r²SCAN shifted to the HSE06 gap + spin-orbit coupling gives Rb₅I₃Br₂ [C2/m] a refractive index in the long-wavelength limit of 1.67, an optical permittivity ε_opt of 2.78, a n at 589 nm of 1.70, a static electronic birefringence of 0.002, a birefringence at 589 nm of 0.003 and an Abbe number of 29.

r²SCAN+rVV10 shifted to the HSE06 gap predicts that NH₄AlBr₄ [I4₁/a] has a refractive index in the long-wavelength limit of 1.72, an optical permittivity ε_opt of 2.95, a n at 589 nm of 1.74, a static electronic birefringence of 0.022, a birefringence at 589 nm of 0.024 and an Abbe number of 38.

r²SCAN+rVV10 shifted to the HSE06 gap gives La₄N₂S₃ [C2/m] a refractive index in the long-wavelength limit of 2.42, an optical permittivity ε_opt of 5.85, a n at 589 nm of 2.58, a static electronic birefringence of 0.019, a birefringence at 589 nm of 0.021 and a threshold energy for direct absorption of 1 per micrometer of 2.87 eV.

r²SCAN shifted to the HSE06 gap predicts that ThVO₄F [C2/m] has a refractive index in the long-wavelength limit of 1.89, an optical permittivity ε_opt of 3.58, a n at 589 nm of 1.94, a static electronic birefringence of 0.106, a birefringence at 589 nm of 0.116 and an Abbe number of 28.